Calculated properties

compound; space group; system; method; remark; result
a-SiO2 surface, F surface density 4.1 nm⁻²; -; ligand transfer F* + AlH(CH3)2 → H* + AlF(CH3)2, which hands H to a top Si atom (originally bonded to 3 O and 1 F), simulation cell with a 1.45 nm² cross-section parallel to the surface; transition-state theory on RPBE//r2SCAN+rVV10; "r2SCAN+rVV10 missed its lab check on barriers; a higher saddle may lie on the way; one patch of a glass that a learned potential made; the surface is metastable, as it has a lower form"; "lg(r/s⁻¹) per free surface site at 150 °C, starting from the gas at a pressure of 1 Torr -3.2; lg(r/s⁻¹) per free surface site at 250 °C, starting from the gas at a pressure of 1 Torr -2.6; lg(r/s⁻¹) per free surface site at 350 °C, starting from the gas at a pressure of 1 Torr -2.1"
hydroxylated (-111) face of monoclinic-phase HfO2 bearing 2.3 terminal and 2.3 bridging OH groups per square nanometer; -; "Co atom (in C2CoNO3; bonded to N and 2 C, and to O of the surface) of the adsorbed product of the step Co(CO)3(NO) → Co(CO)2(NO)* + CO, adsorbed at a surface density of 0.76 × 10¹⁴ per cm²"; r2SCAN on r2SCAN+rVV10 geometries; the product may have lower forms; ground-state partial charge on Co from Bader analysis 0.71 e
CH3OH adsorbed on CO-precovered Mo(110) with 12.5 CO per nm²; -; 1.12 nm² of surface per periodic cell; RPBE//rev-vdW-DF2; the same calculation in rev-vdW-DF2 missed its lab check on clean surfaces; "energy of adsorption (negative = exothermic) 0.98 eV; change in adsorption energy relative to the clean surface (positive = weaker binding) 1.25 eV"
boundary diffusion of Pt in hcp Ru along the (11-21)[1-100] symmetric tilt boundary; -; -; DFT-PBEsol; the same calculation in r2SCAN missed its lab check; segregation energy referenced to the solute's lowest-energy site in bulk Ru (negative values favor segregation) -0.13 eV
Nb2O5 in non-crystalline form; -; reaction Nb-O + CH3OH → Nb-OCH3 + H-O of one molecule with one Nb-O bond, for the bond with the lowest-lying transition state identified; rev-vdW-DF2 on r2SCAN+rVV10 geometries; "barely checked against measurements; a learned potential made the glass; probably about 0.2 eV too low, to judge by coupled cluster on molecules; the search is unsure in glasses with a metal; the attacked bond doesn't fully break"; barrier height from the molecule's lowest-energy configuration adjacent to the bond 0.29 eV
amorphous SiBCN (hydrogen content 8 at.%, cell composition Si28B24N54C8H10); -; one Xe atom, at one cell's bottleneck, in a ring of 5 Si, 4 B, 1 C and 8 N atoms, centred 1.65 Å from the nearest atom of the undisturbed glass, closest contact Xe to H 2.00 Å; rev-vdW-DF2 on r2SCAN+rVV10 geometries; "not checked against measurements; the glass is a bond-switching model"; "activation energy of permeability (peak of the lowest-barrier path across the glass, gas-phase reference) 2.01 eV; ETS − E_min for diffusion (TS: highest point of the easiest path through the glass, min: lowest-energy site) 2.20 eV"
SiMe2(NMe2)2 adsorbed on hydroxylated bixbyite In2O3(111), with 3.4 bridging OH per nm²; -; molecular adsorption, coverage 0.56 nm⁻²; r2SCAN+rVV10; -; "Q_Bader(adsorbate), net 0.09 e; change in vacuum level on adsorption -0.47 eV"
Al; Fm-3m; randomly distributed substitutional As on Al sites, 12.0 defects per 100 lattice sites; r2SCAN on PBEsol geometries; -; density of states at the Fermi level 0.38 states/(eV atom)
amorphous 10:1:1 indium-gallium-zinc oxide; -; O atom (neighbours Ga at 1.87 Å (which has 4 O), Ga at 1.88 Å (4 O), In at 2.07 Å (4 O)), quenched structure 6, no defects; LAK ΔSCF on r2SCAN geometries; "not checked against measurements; a learned potential made the glass"; ΔEB(O 1s) with respect to the pristine-film O average 1.25 eV
alpha-Al2O3; R-3c; Mn on Al's site, net spin 3 μB at charge +1 and 4 μB at charge 0; HISS; "a lower electronic state was found; such values missed their lab check"; "vertical emission energy for radiative capture of an electron by the defect in charge state +1 4.95 eV; vertical optical transition energy for electron ionization at q = 0 8.07 eV; Eem^vert (h⁺ capture, initial q = 0) 1.37 eV; vertical photoionisation energy for hole release from charge state +1 4.50 eV"
bulk diffusion of Sc in fcc Rh; -; -; DFT-r2SCAN; this method missed its lab check; "relative stability of substitutional Sc (energy above the lowest-energy Sc state there) 0.00 eV; energy of substitutional Sc paired with an Rh-site vacancy, relative to the lowest-energy Sc state there 1.69 eV"
monatomic chlorine adsorbed on the (110) facet of RhAl terminated by both Al and Rh after uptake of 4.9 iodine adatoms per square nanometer; -; 1.01 nm² of surface per periodic cell; rev-vdW-DF2; this method missed its lab check on clean surfaces; "energy of adsorption (negative = exothermic) -2.99 eV; change in adsorption energy relative to the clean surface (positive = weaker binding) 0.56 eV"
a-InZnO (In:Zn = 1:5); -; "In atom (bonded to 5 O; 2.67 Å from the defect) at interstitial H (charge +1; as a hydroxyl; nearest metals Zn at 2.4 Å, Zn at 2.4 Å, Zn at 2.5 Å, Zn at 2.6 Å and Zn at 2.7 Å)"; HSE06 on r2SCAN geometries; "such values missed their lab check, which had only other elements; a learned potential made the glass; includes a lasting rearrangement of the glass"; ¹¹⁵In quadrupolar coupling constant C_Q 199 MHz
gaseous Mo(MeCp); -; name: (methylcyclopentadienyl)molybdenum; G0W0@ωB97X-D3(BJ)//ωB97X-D3(BJ); not checked against measurements; "binding energy of the occupied level numbered 1 from the HOMO, degenerate sets counted once 6.1 eV; binding energy of the occupied level numbered 2 from the HOMO, degenerate sets counted once 6.1 eV; binding energy of the occupied level numbered 3 from the HOMO, degenerate sets counted once 7.8 eV; binding energy of the occupied level numbered 4 from the HOMO, degenerate sets counted once 8.0 eV; binding energy of the occupied level numbered 5 from the HOMO, degenerate sets counted once 8.4 eV; binding energy of the occupied level numbered 6 from the HOMO, degenerate sets counted once 8.6 eV"
aqueous conversion of [Cd(HSO4)(H2O)5]⁺ (octahedral, singlet, ligand bound by 1 sulfuryl O, protonated at sulfuryl O) to [Cd(HSO4)(H2O)6]⁺ (capped octahedral, singlet, ligand bound by 1 sulfuryl O, protonated at sulfuryl O); -; "balanced by liquid water; ligand, in any protonation state: sulfate"; ωB97M-V/SMD//B3LYP-D4 with 12 explicit outer waters and a learned potential's vibrations; "not checked against measurements; unsure by about 10 kJ/mol"; ΔG°(25 °C) 7.0 kJ/mol
the reaction Hf(N(CH3)2)4(NH)* + H* → Hf(N(CH3)2)3(NH)* + HN(CH3)2* on Hf/N-terminated HfN(100); -; -; RPBE//rev-vdW-DF2; this method puts whole depositions too far uphill; reaction energy for separately adsorbed reactants and products -0.20 eV
nitrogen-doped polar orthorhombic Hf0.5Zr0.5O2 (space group Pca2_1), N on 3.12% of anion sites, compensating V_O on 1.56% of O sites; -; in-plane lattice fixed to the polar phase's (111) plane at +2% biaxial strain, most stable orientation of this phase, one Hf16Zr16O61N2 special quasirandom structure; DFT-r2SCAN; not checked against measurements; "smallest pseudocubic lattice constant 5.096 angstrom; intermediate pseudocubic lattice parameter 5.123 angstrom; max(apc, bpc, cpc) 5.319 angstrom"
gas-phase abstraction Ru(CH2CHCH2)2(cod) + CH3 → Ru(cyclo[CH2CH2CHCHCH2CHCHCH])(CH2CHCH2)2 + CH4; -; cod: 1,5-cyclooctadiene; transition-state theory with Eckart tunneling on PBE0-D3(BJ)//ωB97X-D3(BJ); not checked against measurements; "common logarithm of the high-pressure limiting rate coefficient in cm³ molecule⁻¹ s⁻¹ at 100 °C -15.2; common logarithm of the high-pressure limiting rate coefficient in cm³ molecule⁻¹ s⁻¹ at 200 °C -14.8; common logarithm of the high-pressure limiting rate coefficient in cm³ molecule⁻¹ s⁻¹ at 300 °C -14.5; common logarithm of the high-pressure limiting rate coefficient in cm³ molecule⁻¹ s⁻¹ at 400 °C -14.3"
bixbyite Y2O3; -; aluminum–oxygen complex (Al_Y–O_i), charge 0, C1 symmetry, local vibrational mode: the highest of 2, mainly a stretch of O-O; DFT-r2SCAN; its lab check passed, but had no case like this; "harm. freq. 873 1/cm; harmonic vibrational frequency with ¹⁸O substituted for ¹⁶O at the defect O atom 851 1/cm; harmonic wavenumber ν̃ with oxygen-18 substituted for one oxygen-16 atom at a distance of 1.49 Å from the defect's oxygen 846 1/cm"
low-density amorphous InGaZnO4 (5.24 g/cm³); -; O atom (of those within 4 Å) whose 1s level changes most at an O vacancy (charge 0); r2SCAN with half a core hole; "such values missed their lab check; a learned potential made the glass; some sites aren't minima in HSE06; some sites include a lasting rearrangement of the glass"; "photon energy at which the O K-edge absorption cross-section rises to 0.25 Mb (mean of 33 sites, 1 eV broadening, calibrated on the experimental ZnO peak) 531.72 eV; onset energy E_onset of the O K absorption edge at 0.25 Mb (smallest of 33 site values, 1 eV broadening, calibrated against the measured ZnO peak) 530.64 eV; max E_onset of the O K edge (33 sites, σ_abs = 0.25 Mb, broadening 1 eV, aligned to exp. ZnO peak) 532.61 eV; 1σ dispersion in the onset position of the oxygen K absorption edge over 33 sites 0.56 eV; average O K-edge XAS onset for the 4 atoms with 1 Ga and 2 Zn nearest neighbors (σ_abs = 0.25 Mb, 1 eV broadening, calibrated against the measured peak of ZnO) 532.06 eV; average O K-edge XAS onset for the 3 atoms with 1 Ga and 3 Zn nearest neighbors (σ_abs = 0.25 Mb, 1 eV broadening, calibrated against the measured peak of ZnO) 532.27 eV"
non-defect Si-O bond near the interface of a-SiO2 covered by a-HfO2; -; 1.3 Å into the amorphous SiO2 from interface 1, total charge 0, reaction: among the atoms of Si-O + HCl, a step that breaks Cl-H and forms O-H and Si-Cl; r2SCAN+rVV10; "one path at one site in one model; a more direct path may be much lower; more than one step, with one saddle converged; not checked against measurements"; apparent activation energy relative to the separated neutral site and gas-phase HCl 2.82 eV
HfZrO4; Pc; lanthanum–vacancy complex (La_Zr–Va_O), on the O sublattice with 1 Hf and 2 Zr neighbours, average bond length 2.11 Å, total magnetization 0 μB for q = +1 and 1 μB for q = 0; HISS; such barriers missed their lab check, and real ones can be far lower; "classical electron capture barrier at charge +1 from the configuration coordinate diagram 0.11 eV; Marcus barrier for electron capture in charge state +1 0.11 eV"
interstitial H near the interface of Al2SiO5 on GaN(0001); -; 0.3 Å into the GaN from interface 2, the N face, (000-1), of GaN against Al2SiO5, bonded to 1 N at charge +1, bonded to 1 Si at charge -1; HISS; "one site in one model; the H stays a proton, with its electrons on the stack's own atoms; the same calculation in HSE06 missed its lab check"; effective electron correlation energy, U_eff, of the defect in charge state 0 -1.22 eV
pristine β-Ga2O3(010); -; "surface Ga atom (bonded to 3 O, and to N of the adsorbate; 0.1 Å above the adsorbate-free surface's top heavy atom) beside reacted SiH(NMe2)3 (split into C4H12N2Si (on Ga and O), H (on Ga) and C2H6N (on Ga)), adsorbed at a surface density of 0.73 × 10¹⁴ per cm²"; r2SCAN ΔSCF on r2SCAN+rVV10 geometries; "its lab check passed, but had no case like this; the surface is metastable, as it has a lower form; other products may be lower"; "ΔEB(Ga 2p3/2) relative to the substrate line -0.37 eV; Ga 2p3/2 core-level shift excluding final-state screening, relative to the same line of the substrate -0.23 eV; final-state relaxation term in BE(Ga 2p3/2) − BE(substrate Ga 2p3/2) -0.14 eV"
overall reaction WCl6(g) + 6 Zn(C2H5)2(g) → W(s) + 6 Zn(C2H5)Cl(g) + 6 C2H4(g) + 3 H2(g); -; -; ωB97M(2) with measured sublimation enthalpies; the same calculation in ωB97M-V missed its lab check; enthalpy change of the reaction at 298 K -1.08 eV
TiO2(001) (anatase, hydroxylated, terminal OH at 4.7 nm⁻²); -; "surface O atom (bonded to H and 2 Ti; 1.1 Å below the adsorbate-free surface's top heavy atom) beside intact adsorbed ClF3, adsorbed at a surface density of 0.78 × 10¹⁴ per cm²"; r2SCAN+rVV10; "the real surface's full reconstruction is left out; partly dissociated, with a bond stretched by over 18%"; "d(O–H) 0.97 angstrom; O-Ti bond length (min) 1.89 angstrom; length of the longest oxygen–titanium bond 2.17 angstrom"
amorphous Si52N56H16 (a model of Si-rich SiN:H at 13 at.% H concentration); -; reaction Si-H + H2 → Si-H + H2 of one molecule with one Si-H bond, representative 1.49 Å bond, attacked Si with 1 H, 1 N and 2 Si neighbours, leaving H with 1 Si neighbours; PBE0-D3(BJ) on r2SCAN+rVV10 geometries; "not checked against measurements; the glass is a bond-switching model"; E(pre-reaction complex) − E(empty glass) − E(free molecule) 0.28 eV
reaction Ir(MeCp)(cod)* → Ir(cyclo[C(CH2)CHCHCHCH])(cod)* + H* on Ir(211) precovered with 7.7 O per nm²; -; 1.82 nm² cell, cod: 1,5-cyclooctadiene; harmonic transition-state theory on optB88-vdW//rev-vdW-DF2; "the same calculation in rev-vdW-DF2 missed its lab check on clean surfaces' barriers; may be too fast, as any rise to the separated fragments isn't counted"; log10 of the probability of reaction per impinging gas molecule at 300 °C, provided the layer does not block it 0.0
otherwise H-terminated Si(001)-2×1; -; band of the Ge-H stretch of GeH bonded to Ge and two Si (one mode per cell) at the reacting site after the step Ge2H6(g) → Ge2H5* + H* (at the two atoms of one dimer (bare Ge and bare Ge)), cell covering 2.4 square nanometres; r2SCAN+rVV10; "not checked against measurements; the product may have lower forms"; out-of-plane IR intensity per cell 18 km/mol
ZnSe (F-43m) with Br replacing 3.12% of the Se atoms (6.9×10²⁰ cm⁻³); -; periodic neutral impurities, r2SCAN lattice of the undoped host, spin-orbit coupling neglected; TASK on r2SCAN geometries; "the same calculation in HSE06 missed its lab check; the sampled k-points may miss some valleys"; "EF − E_VBM 3.811 eV; energy upshift ΔE of the fundamental absorption edge 1.119 eV; electron optical effective mass 0.416 m0; ħω_p 1.51 eV"
MgO; -; nitrogen–nitrogen complex (N_O–N_O), orthorhombic C_2v center, charge q = +4; HSE06 at r2SCAN's lattice; -; N-N bond distance at the defect site 1.111 angstrom
As dangling bond (backed by two Ga and one As) with added OH near the interface of Al2O3 on As-terminated GaAs(001); -; depth 1.2 Å in GaAs from interface 2, between its lower As-terminated (001) face and Al2O3; HISS; "one site in one model; a lower structure may be missing; the passivant also bonds to other atoms; the passivant doesn't stay bonded at the defect; the defect moves or rebonds away from this site; its depth differs with its charge; the same calculation in HSE06 missed its lab check"; (0/-2) charge transition level above the VBM of GaAs 0.26 eV